Computed values

Formula  Case  Theory  Remark  Result
α-cristobalite SiO2 (101) with silanol number α_OH = 4.9 nm⁻² (single silanols)  Ga atom (in CH5GaN; bonded to N and C, and to 2 O of the surface) of the adsorbed product of the step O-GaMe2* + NH3 → O-GaMe(NH2)* + CH4 (earlier: GaMe3 binds at O-H and loses Me as CH4), coverage 0.61 × 10¹⁴ cm⁻²  r2SCAN ΔSCF on r2SCAN+rVV10 geometries  not checked against measurements; the product may have lower forms  core-level Ga 2p3/2 binding-energy shift (relative to Ga bonded to 3 C in gaseous GaMe3) 0.52 eV; initial-state part of the Ga 2p3/2 shift (relative to Ga bonded to 3 C in gaseous GaMe3) 0.91 eV; final-state (screening) part of the Ga 2p3/2 shift (relative to Ga bonded to 3 C in gaseous GaMe3) -0.39 eV
beta-Ga2O3 (010) (clean surface)  surface Ga atom (bonded to 3 O, and to N of the adsorbate; 0.1 Å below the adsorbate-free surface's top heavy atom) beside intact adsorbed aniline, coverage 0.73 × 10¹⁴ cm⁻²  r2SCAN ΔSCF on r2SCAN+rVV10 geometries  its lab check passed, but had no case like this; the surface is metastable, as it has a lower form  core-level Ga 2p3/2 binding-energy shift (relative to the substrate's own line) -0.13 eV; initial-state part of the Ga 2p3/2 shift (relative to the substrate's own line) -0.08 eV; final-state (screening) part of the Ga 2p3/2 shift (relative to the substrate's own line) -0.05 eV
bare GaN(10-10)  surface Ga atom (bonded to 3 N, and to C of the adsorbate; 0.2 Å above the adsorbate-free surface's top heavy atom) beside reacted AlMe2Cl (split into CH3AlCl (on Ga and N) and CH3 (on Ga)), coverage 1.01 per nm²  PBEsol ΔSCF on r2SCAN+rVV10 geometries  its lab check passed, but had no case like this; other products may be lower  core-level Ga 2p3/2 binding-energy shift (relative to the substrate's own line) 0.02 eV